formula	space group	case	functional	remark	substitution energy [eV]
Mg2WRh3	P4/mmm	Ru substituting for Rh (next to 8 Mg and 4 Rh), 1 in 12	PET-OMAD-S (machine-learned potential)	-	1.51
ordered In₀.₂₅Al₀.₇₅As₀.₅Sb₀.₅	P3m1	Sn substitutional on As (Sn_As) (next to 4 Al), 1/8 substitution	PBEsol	-	1.37
cubic SnNb₃	-	As substitutional on Nb (As_Nb), 1/24 substitution	MS-B86bl	doubtful: it includes the strain energy of another functional's geometry	0.02
Bi₂SrO₆	P3̄1m	Mg substitutional on Bi (Mg_Bi), 1/6 substitution	r2SCAN	-	1.31
CuIr₄Ca₂Ge₃	C222	Si substitutional on Ge (Si_Ge) (4-fold site), 1/9 substitution	PET-OMat-S (machine-learned potential)	-	-0.50
Pt₂Ir₂La₂P₃	I4̄m2	Se substitutional on P (Se_P) (5-fold site), 1/12 substitution	PBEsol	doubtful: it relaxed to a cell whose proportions differ from the given one's by over 8%	1.34
Ti5Ge3	P63/mcm	Ir substituting for Ge, 1 in 12	PBEsol	-	0.78
chalcopyrite AlAgSe₂	-	Pd substitutional on Ag (Pd_Ag), 1/10 substitution	AM05	doubtful: it includes the strain energy of another functional's geometry	0.88
NiAs-type CuSn	-	Ga substitutional on Cu (Ga_Cu), 1/16 substitution	r2SCAN+SOC	doubtful: it includes the strain energy of another functional's geometry	0.29
Sn₂Sr₃O₇	Cmcm	Te substitutional on Sn (Te_Sn), 1/4 substitution	PBEsol	-	2.65
MgTi2O4	R3m	Se substituting for O (site 4 of 4), 1 in 16	r2SCAN+D3(BJ)	doubtful: it includes the strain energy of another functional's geometry	5.19
Ti₆O	C2/m	B substitutional on O (B_O), 1/4 substitution	MACE-MPA-0 (machine-learned potential)	-	5.36
C38-type AlMnGe	-	As substitutional on Al (As_Al), 1/8 substitution	LDA	doubtful: it includes the strain energy of another functional's geometry	1.52
ordered In₀.₇₅Ga₀.₂₅S	P2/m	As substitutional on S (As_S) (site 1 of 4), 1/16 substitution	PET-MAD-S 1.6 (machine-learned potential)	-	1.71
wurtz-kesterite SnCoLi₂S₄	-	Bi substitutional on Co (Bi_Co), 1/4 substitution	MACE-MPA-0 (machine-learned potential)	-	0.08
Cu₅Zr	P6/mmm	Mo substitutional on Zr (Mo_Zr), 1/6 substitution	PET-MAD-S 1.6 (machine-learned potential)	-	2.69
MgAg2SiSSe3	Cm	Cl substituting for Se (site 1 of 2), 1 in 12	PET-OMat-S (machine-learned potential)	-	0.07
PdZrSi	Pnma	vanadium substitutional on Zr, 1/8 substitution	r2SCAN	-	1.81
SnAlO₃	P3̄1m	Ge substitutional on Al (Ge_Al), 1/6 substitution	WC	doubtful: it includes the strain energy of another functional's geometry	4.12
BaWO4	C2/c	Pd substituting for W, 1 in 4	optB88-vdW	doubtful: it includes the strain energy of another functional's geometry	11.45
AgAuRhY	Pmmm	Cd substitutional on Ag (Cd_Ag), 1/8 substitution	r2SCAN-L	doubtful: it includes the strain energy of another functional's geometry	0.24
Ta3Al2C	P4132	Ni substituting for Al, 1 in 16	HSE06	doubtful: it includes the strain energy of another functional's geometry	-0.35
TiW2NbO8	Pmm2	Sc substituting for W (site 2 of 2), 1 in 4	r2SCAN	-	-6.66
GaCoGe	Pnma	Al substitutional on Co (Al_Co), 1/8 substitution	HSE06	-	0.30
KMoPO5Cl	P4/nmm	Se substituting for P, 1 in 4	PBEsol	doubtful: two programs disagree under PBEsol	5.08
Ti₂SiAs₃	P4̄m2	Ta substitutional on Ti (Ta_Ti), 1/8 substitution	rSCAN	doubtful: it includes the strain energy of another functional's geometry	0.62
6R-TaSe₂	R3m	Pt substitutional on Ta (Pt_Ta) (site 1 of 2), 1/8 substitution	optPBE-vdW	doubtful: it includes the strain energy of another functional's geometry	1.87
MoVSb₄	Cm	Re substitutional on Mo (Re_Mo), 1/6 substitution	mBEEF	doubtful: it includes the strain energy of another functional's geometry	1.01
NaCa3RuO6	R-3c	Ir substituting for Ru, 1 in 4	r2SCAN+rVV10	not the ground state	1.33
Cd₂GeAs₄	Pnma	Cu substitutional on Ge (Cu_Ge), 1/4 substitution	AM05	doubtful: it includes the strain energy of another functional's geometry	1.50
CuRh₅Sc₂B₂	P4/mbm	Fe substitutional on Cu (Fe_Cu), 1/4 substitution	r2SCAN	-	-0.33
NiPdY₆	Pmc2₁	Sc substitutional on Y (Sc_Y) (site 2 of 4), 1/24 substitution	r2SCAN	-	0.15